Simulation summary

## Li3 Sb1 (Immm, No. 71)
GW (G0W0@HSE06) results
calculated energy band gap: 1.3 eV
observed: Li3 Sb1 (hexagonal, P63/mmc): band gap = 1.0 eV (n-type)

## At3 La1 (Cmcm, No. 63), sheet, 1 layer
rVV10 results
cleaving energy: 0.3 J/m²

## Ga1 In4 N6 Sc1 (Cm, No. 8), neutral In vacancy (site 3 of 4), 36-atom cell, from the pure elements
r²SCAN+D3(BJ) results
remark: doubtful: it includes the strain energy of another functional's geometry
formation energy E_f: 6.7 eV

## La1 P2 Y1 (R-3m, No. 166)
MS-PBEl results
near-Fermi-level density of states (DOS, window half-width ≈ 0.2 eV): 0.063 states/eV per atom

## (110) Au1 Ca4 N2 Sn1 surface (Amm2, No. 38), 5.7 Å film
r²SCAN results
surface formation energy: 0.8 J/m²

## NaLiBeGeSe4 (I-4)
PBEsol results
single-crystal elastic constant C33: 33.15 GPa
single-crystal elastic constant C44: 21.31 GPa
ω_max(Γ) of the simulation cell: 486.8 1/cm
Poisson's ratio from the Hill-averaged bulk and shear moduli: 0.333
aggregate compressional wave velocity V_P: 3.730 km s⁻¹
S-wave velocity of the polycrystalline material: 1.866 km s⁻¹

## Bi3InTe6 (Cm), Sb substituting for Bi (site 3 of 3), 1 in 9
MACE-MPA-0+D3(BJ) (machine-learned potential) results
remark: doubtful
substitutional energy: 0.3 eV

## c-In2O3, In-site As (site 1 of 2), 1 in 16
TM results
remark: doubtful: it includes the strain energy of another functional's geometry
substitutional energy: 2.3 eV

## K3Na2I5 (Immm), (010) surface, 13.7 Å film
SevenNet-l3i5 (machine-learned potential) results
surface formation energy: 0.1 J/m²

## Li2TlMnBr6 (P-1)
PBEsol+DMFT results
largest lasting magnetic moment of any d shell in the paramagnetic regime: 4.202 Bohr magnetons
largest unscreened (instantaneous) d-shell local moment: 4.287 Bohr magnetons

## (100) Nb1 Ni2 Rh1 surface (Pmmn, No. 59), 8.5 Å film
PBEsol results
near-Fermi-level density of states (DOS, window half-width ≈ 0.2 eV): 0.886 states/eV per atom

## Cd2 Po1 S1 (I-42d, No. 122), Po-site Bi, 1 in 8
PBEsol results
substitutional energy: 1.4 eV

## Au2 Ba1 Ga1 Mg1 (I-4m2, No. 119)
HSE06 results
near-Fermi-level density of states (DOS, window half-width ≈ 0.2 eV): 0.416 states/eV per atom

## Nb1 Se4 W1 (Pmma, No. 51)
GFN1-xTB (tight binding) results
near-Fermi-level density of states (DOS, window half-width ≈ 0.4 eV): 0.582 states/eV per atom
ω_max(Γ) of the simulation cell: 282.3 1/cm

## (001) Ag1 Pd8 Zn2 surface (Immm, No. 71), 11.9 Å film
optB88-vdW results
work function Φ: 5.2 eV

## Al2 C3 Ta2 Ti3 (R-3m, No. 166), neutral Al on the Ti site (6-fold site), 40-atom cell, from the pure elements
r²SCAN+SOC results
formation energy E_f: 2.9 eV

## Ge4 Mo1 Nb1 (C2/m, No. 12), Mo-site vanadium, 1 in 6
PET-OMat-S (machine-learned potential) results
substitutional energy: 0.1 eV

## Cr1 Ru4 V3 (Im-3m, No. 229)
PBEsol results
ΔH_f: -0.1 eV atom⁻¹

## Ca2 Cl2 S1 (P-3m1, No. 164)
LDA results
calculated energy band gap: 3.4 eV

## Si3 Y5 (I4/mcm, No. 140), neutral Y vacancy (8-fold site), 32-atom cell, Y-rich
r²SCAN results
formation energy E_f: 1.7 eV

## Sc2Mn2CoAl (C2/m)
PBEsol results
average distance from Mn to its 12 nearest neighbors: 2.684 Å
average distance from Co to its 12 nearest neighbors: 2.680 Å

## Ir1 O1 Ti3 (I4/mcm, No. 140), neutral H at an interstitial site, 30-atom cell
r²SCAN results
largest host-atom relaxation distance: 0.181 Å

## (110) Au1 In1 Mg1 surface (F-43m, No. 216), 6.8 Å film
HSE06 results
work function Φ: 4.0 eV

## (11-20) Bi1 In1 Sn1 surface (P3m1, No. 156), 8.5 Å film
r²SCAN+SOC results
work function Φ: 4.1 eV